Crystal; Space group; System; experiment; Functional; Remark; Result
La3Y2ScTe6; C2/m, no. 12; neutral Te on the Y site (Te_Y), supercell size: 36 atoms; -; r²SCAN; -; "mean outward shift of the defect site's first shell of neighbours 0.221 Å; largest shift of a host atom 0.627 Å"
ordered In0.25Al0.75P0.75As0.25; R3m, no. 160; neutral In on the P site (In_P) (next to 1 Al and 3 In), 32-atom supercell, referenced to the pure elements; -; BLYP; doubtful: it includes the strain energy of another functional's geometry; formation energy 3.13 eV
rock-salt CdO; -; -; band gap 0.84 eV (rocksalt, 300 K, indirect); HSEsol; -; computed band gap 0.77 eV
FeRh4AuGa2; P4/mmm, no. 123; neutral Ga vacancy (V_Ga) (next to 4 Au and 8 Rh), 32-atom supercell, referenced to the pure elements; -; MACE-MPA-0 (machine-learned potential); -; formation energy 2.60 eV
wurtzite InP; P63mc; Mn substituting for In, 1 in 18; -; r²SCAN; -; "lattice constant a 4.149 Å; lattice constant c 6.834 Å; mean distance from the doped site to its 4 nearest neighbours 2.424 Å; change in volume per atom -1.117 %"
SnZnGe2O6; C2/c, no. 15; (001) surface, 10.6 Å thick; -; HISS; -; electron affinity 2.99 eV
paramelaconite (Cu4O3); -; As replacing O (As_O) (site 1 of 2), 1 in every 12 substituted; -; HSE; doubtful: it includes the strain energy of another functional's geometry; substitution energy 5.60 eV
Zn2AlTe4; P-42m, no. 111; -; -; r²SCAN; -; "lattice constant a 6.087 Å; lattice constant c 5.739 Å"
ordered BeHgS0.5Te1.5; Pmm2, no. 25; neutral S vacancy (V_S), 32-atom supercell, referenced to the pure elements; -; MACE-MPA-0 (machine-learned potential); -; formation energy 1.16 eV
ordered GeS0.5Te0.5; P2_1/m, no. 11; -; -; HISS; -; computed smallest direct gap 1.301 eV
Ta8PdPt; P-1, no. 2; -; -; r²SCAN; -; "transverse speed of sound in a polycrystal 2.074 km/s; elastic Debye temperature 268.0 K"
Cs2TlVSe4; I-42m, no. 121; (100) surface, 4.2 Å thick; -; GGA-PBEsol; -; ionization potential 5.04 eV
ordered LiBa0.5Sr0.25Ca0.25Bi; C2/m, no. 12; -; -; HSE; -; "shear modulus (Hill average) 23.50 GPa; Young's modulus (Hill average) 56.22 GPa; energy of mixing from Li2BaSrBi2 and Li2BaCaBi2 in the P-3m1 structure 5.915 meV/atom; Poisson's ratio (Hill average) 0.196; longitudinal speed of sound in a polycrystal 3.276 km/s; transverse speed of sound in a polycrystal 2.014 km/s"
ordered Rb0.5Cs0.5Au2As0.75P0.25; C222, no. 21; -; -; HSE; doubtful: it includes the strain energy of another functional's geometry; energy of mixing from RbCsAu4P2 and RbCsAu4As2 in the I-4m2 structure 0.676 meV/atom
LaY2ScIn4; R-3m, no. 166; -; -; GGA-PBEsol; -; density of states within about 0.4 eV of the Fermi level 0.701 states/eV per atom
Rb3RhH6; Fm-3m, no. 225; (110) surface, 6.1 Å thick; -; HSE; -; ionization potential 4.10 eV
LaNiAu2; Cmcm, no. 63; (001) surface, 7.5 Å thick; -; r2SCAN+rVV10; -; surface energy 1.52 J/m2
V7Rh; I4/mmm, no. 139; (100) surface, 4.2 Å thick; -; GGA-PBEsol; -; surface energy 2.89 J/m2
Ga4AlP4As; I-4m2; (100) surface, 3.9 Å film; -; HSE; -; computed band gap 2.69 eV
PuOsB4; Cmmm, no. 65; -; -; r²SCAN; not the ground state; "density of states within about 0.4 eV of the Fermi level 0.394 states/eV per atom; spin polarisation near the Fermi level 50.72 %; largest spin moment on one atom 4.676 μB"
CoNi2Cu3; Pm, no. 6; -; -; GGA-PBEsol; -; volume 10.8 Å³/atom
Mg6RhAg; I4/mmm; (100) surface, 9.1 Å film; -; HSE; -; density of states within about 0.2 eV of the Fermi level 0.399 states/eV per atom
ordered MoS0.25Se1.5Te0.25; Pm, no. 6; -; -; r2SCAN+D3(BJ); -; "lattice constant a 5.734 Å; lattice constant b 3.313 Å; lattice constant c 13.12 Å"
La3Pd2Ag; R-3c, no. 167; -; -; r2SCAN+D3(BJ)-ATM; -; density of states within about 0.4 eV of the Fermi level 0.863 states/eV per atom